Crystal; Symmetry; Case; Method; Remark; Result
monoclinic HfO2; P21/c; Re on Hf's site, net spin 1 μB at charge -2 and 0 μB at charge -3, in a metastable form at charge -2; HSE06; one charge is never the lowest (negative U); "mass-weighted atomic displacement between the relaxed -2 and -3 charge states 2.30 amu^½ Å; maximum atomic displacement between charge states -2 and -3 0.12 Å"
InGaZnO4 (indium gallium zinc oxide); P2/m; N substitutional on O (N_{O}), with its cations ordered, on the O site with 2 Ga + 2 Zn neighbours at a mean 2.03 Å, net spin 1 μB at charge 0 and 0 μB at charge -1; r2SCAN; -; "mass-weighted atomic displacement between the relaxed 0 and -1 charge states 3.06 amu^½ Å; maximum atomic displacement between charge states 0 and -1 0.18 Å"
α-aluminium oxide; -; P substitutional on O (P_{O}), net spin 0 μB at charge +3 and 1 μB at charge +2, in a metastable form at charge +2; DD-r²SCAN; "it has rearranged away from the named sites; one charge is never the lowest (negative U)"; "mass-weighted atomic displacement between the relaxed +3 and +2 charge states 4.05 amu^½ Å; maximum atomic displacement between charge states +3 and +2 0.61 Å"
diamond cubic elemental silicon; -; Ge–vacancy complex (Ge_{Si}–V_{Si}), net spin 1 μB at charge -1 and 0 μB at charge -2, in a metastable form at charge -1; HISS; -; "mass-weighted atomic displacement between the relaxed -1 and -2 charge states 6.06 amu^½ Å; maximum atomic displacement between charge states -1 and -2 0.73 Å"
β-trisilicon tetranitride; -; Ag interstitial defect (Ag_{i}), net spin 0 μB at charge -1 and 1 μB at charge -2; DD-r²SCAN; one charge is never the lowest (negative U); "mass-weighted atomic displacement between the relaxed -1 and -2 charge states 4.96 amu^½ Å; maximum atomic displacement between charge states -1 and -2 0.60 Å"
4H-carborundum; -; W interstitial defect (W_{i}), net spin 0 μB at charge +2 and 1 μB at charge +1; r2SCAN; -; "mass-weighted atomic displacement between the relaxed +2 and +1 charge states 2.68 amu^½ Å; maximum atomic displacement between charge states +2 and +1 0.32 Å"
low quartz (silicon dioxide); -; Al substitutional on Si (Al_{Si}), net spin 1 μB at charge 0 and 0 μB at charge -1; DD-r²SCAN; -; "mass-weighted atomic displacement between the relaxed 0 and -1 charge states 2.21 amu^½ Å; maximum atomic displacement between charge states 0 and -1 0.17 Å"
wurtzite gallium(III) nitride; -; Mn–vacancy complex (Mn_{Ga}–V_{Ga}), net spin 1 μB at charge +2 and 2 μB at charge +1; r2SCAN; "the spin is unsure; may be a broken-symmetry spin state"; "mass-weighted atomic displacement between the relaxed +2 and +1 charge states 1.73 amu^½ Å; maximum atomic displacement between charge states +2 and +1 0.18 Å"
cubic gallium(III) arsenide; -; Ru substitutional on Ga (Ru_{Ga}), net spin 1 μB at charge 0 and 2 μB at charge -1; DD-r²SCAN; the spin is unsure; "mass-weighted atomic displacement between the relaxed 0 and -1 charge states 2.55 amu^½ Å; maximum atomic displacement between charge states 0 and -1 0.11 Å"
baddeleyite (zirconium oxide); -; Ge substitutional on Zr (Ge_{Zr}), net spin 1 μB at charge -1 and 0 μB at charge -2; r2SCAN; one charge is never the lowest (negative U); "mass-weighted atomic displacement between the relaxed -1 and -2 charge states 1.80 amu^½ Å; maximum atomic displacement between charge states -1 and -2 0.15 Å"
Si2N2O; Cmc21; vacancy of Si, net spin 1 μB at charge -1 and 0 μB at charge -2, in a metastable form at charge -1; r2SCAN; one charge is never the lowest (negative U); "mass-weighted atomic displacement between the relaxed -1 and -2 charge states 1.36 amu^½ Å; maximum atomic displacement between charge states -1 and -2 0.11 Å"
germanium-I; -; substitutional Hg atom (Hg_{Ge}), net spin 1 μB at charge -1 and 0 μB at charge -2; HISS; -; "mass-weighted atomic displacement between the relaxed -1 and -2 charge states 1.90 amu^½ Å; maximum atomic displacement between charge states -1 and -2 0.07 Å"
H_i near the HfO2/SiO2/Si0.75Ge0.25(001) interface (Si0.75Ge0.25 strained to Si); -; 1.6 Å into the amorphous SiO2 from interface 1, the upper (001) face of Si0.75Ge0.25 against SiO2, bonded to 1 O at charge +1, bonded to 1 Si at charge -1; HSE06; "one site in one model; one charge is only metastable; a lower state of another sort isn't counted; its depth differs with its charge; this method missed its lab check; includes rebonding"; ΔQ between the relaxed geometries of charge states +1 and -1 18.2 amu^½ Å
zinc-blende SiGe; F-43m; Pd on Si's site, an ordered alloy, net spin 1 μB at charge +1 and 0 μB at charge 0; r2SCAN; "the same atoms are lower as another defect; the spin is unsure"; "mass-weighted atomic displacement between the relaxed +1 and 0 charge states 3.62 amu^½ Å; maximum atomic displacement between charge states +1 and 0 0.15 Å"
beta-gallia; C2/m; As substitutional on O (As_{O}), on the O site with 3 Ga neighbours at a mean 1.91 Å, net spin 1 μB at charge 0 and 0 μB at charge -1; HSE06; one charge is never the lowest (negative U); "mass-weighted atomic displacement between the relaxed 0 and -1 charge states 3.38 amu^½ Å; maximum atomic displacement between charge states 0 and -1 0.23 Å"
ordered Hf0.5Zr0.5O2; Pc; W substitutional on Hf (W_{Hf}), net spin 1 μB at charge -3 and 0 μB at charge -4; HISS; -; "mass-weighted atomic displacement between the relaxed -3 and -4 charge states 7.27 amu^½ Å; maximum atomic displacement between charge states -3 and -4 0.45 Å"
wurtzite AlN; P63mc; Y on Al's site next to a vacancy of Al, net spin 2 μB at charge -1 and 1 μB at charge -2, in a metastable form at charge -1; DD-r²SCAN; -; "mass-weighted atomic displacement between the relaxed -1 and -2 charge states 1.58 amu^½ Å; maximum atomic displacement between charge states -1 and -2 0.11 Å"
interstitial O near the interface of amorphous HfO2 on amorphous InGaZn4O7; -; 0.5 Å into the amorphous InGaZn4O7 from interface 1, bonded to 1 Ga + 1 Hf + 1 O at charge 0, bonded to 1 Ga + 1 Hf + 2 Zn at charge -2; HSE06; "one site in one model; a metastable level; the glass itself may hold the carrier; this method missed its lab check; includes rebonding"; ΔQ between the relaxed geometries of charge states 0 and -1 6.8 amu^½ Å
cubic diamond (carbon); -; substitutional Hf atom (Hf_{C}), net spin 0 μB at charge 0 and 1 μB at charge -1; r2SCAN; one charge would lose its carrier to a band; "mass-weighted atomic displacement between the relaxed 0 and -1 charge states 5.86 amu^½ Å; maximum atomic displacement between charge states 0 and -1 0.41 Å"